| Crystal | System | Functional | Remark | Result |
|---|---|---|---|---|
| amorphous gallium-zinc oxide (1:1 Ga:Zn) | Ga atom (bonded to 4 O; 3.62 Å from the defect) at interstitial H (charge -1; as a hydroxyl; nearest metals Zn at 2.5 Å, Ga at 2.6 Å, Zn at 2.6 Å, Zn at 2.6 Å and Zn at 2.6 Å) | r²SCAN | such values missed their lab check; a learned potential made the glass; it may ionize in a larger cell; metals trap two of the electrons, and in HSE06 such forms are almost never as stable as charge +1; includes a lasting rearrangement of the glass | nuclear quadrupole coupling constant C_Q of ⁷¹Ga -4.9 MHz; quadrupole asymmetry parameter η 0.77 |
| amorphous In-Ga-Zn oxide (In:Ga:Zn = 2:1:1) | Ga atom (bonded to 5 O; 3.83 Å from the defect) at an O vacancy holding two H (charge 0; as two H on metals; the missing O was bonded to 1 In, 1 Ga and 2 Zn; nearest metals In at 1.9 Å, Ga at 2.0 Å, Zn at 2.1 Å, Zn at 2.2 Å and Zn at 3.6 Å) | r²SCAN | such values missed their lab check; a learned potential made the glass | nuclear quadrupole coupling constant C_Q of ⁷¹Ga -14.5 MHz; quadrupole asymmetry parameter η 0.85 |
| amorphous InGaZnO4 | Ga atom (bonded to 4 O; 2.69 Å from the defect) at interstitial H (charge -1; as a hydroxyl; nearest metals Zn at 2.6 Å, Ga at 2.7 Å, In at 2.7 Å, Zn at 2.8 Å and Ga at 2.8 Å) | r²SCAN | such values missed their lab check; a learned potential made the glass; metals trap two of the electrons, and in HSE06 such forms are almost never as stable as charge +1 | nuclear quadrupole coupling constant C_Q of ⁷¹Ga -16.4 MHz; quadrupole asymmetry parameter η 0.79 |
| amorphous phase of In-Ga-Zn-O with 2:3:1 cation stoichiometry | Ga atom (bonded to 4 O at 1.79 to 1.88 Å) (the lower in coupling of 2 such), pristine, quenched model 2 | r2SCAN with semicore states | such values missed their lab check; a learned potential made the glass | nuclear quadrupole coupling constant C_Q of ⁷¹Ga -25.2 MHz |
| amorphous indium-gallium oxide (1:1 In:Ga) | Ga atom (bonded to 5 O; 3.16 Å from the defect) at an O vacancy (charge +2; the missing O was bonded to 1 In and 2 Ga; nearest metals Ga at 1.7 Å, Ga at 1.8 Å, In at 2.1 Å, Ga at 3.0 Å and Ga at 3.2 Å) | r²SCAN | such values missed their lab check; a learned potential made the glass | nuclear quadrupole coupling constant C_Q of ⁷¹Ga 13.8 MHz; quadrupole asymmetry parameter η 0.66 |
| amorphous phase of In-Ga-Zn-O with 2:2:1 cation stoichiometry | Ga atom (bonded to 4 O; 3.25 Å from the defect) at interstitial H (charge -1; as a hydroxyl; nearest metals Ga at 2.3 Å, In at 2.4 Å, In at 2.4 Å, Zn at 2.5 Å and Ga at 2.5 Å) | r²SCAN | such values missed their lab check; a learned potential made the glass; it may ionize in a larger cell; metals trap two of the electrons, and in HSE06 such forms are almost never as stable as charge +1 | nuclear quadrupole coupling constant C_Q of ⁷¹Ga -7.9 MHz; quadrupole asymmetry parameter η 0.49 |
| amorphous form of Ga2O3 | Ga atom (bonded to 5 O; 2.53 Å from the defect) at an O vacancy holding one H (charge +1; as H on metal; the missing O was bonded to 3 Ga; nearest metals Ga at 1.7 Å, Ga at 2.5 Å, Ga at 2.6 Å, Ga at 3.6 Å and Ga at 3.6 Å) | HSE06 on r2SCAN geometries | such values missed their lab check; a learned potential made the glass; includes a lasting rearrangement of the glass | nuclear quadrupole coupling constant C_Q of ⁷¹Ga 25.2 MHz |
| amorphous phase of In-Ga-Zn-O with 1:3:2 cation stoichiometry | Ga atom (bonded to 4 O; 3.30 Å from the defect) at an O vacancy holding one H (charge -1; as H on metal; the missing O was bonded to 3 Ga; nearest metals Ga at 1.4 Å, In at 2.1 Å, Zn at 2.4 Å, Ga at 3.3 Å and Ga at 3.4 Å) | LAK on r2SCAN geometries | such values missed their lab check; a learned potential made the glass; metals trap two of the electrons, and in HSE06 such forms are almost never as stable as charge +1 | nuclear quadrupole coupling constant C_Q of ⁷¹Ga -13.5 MHz |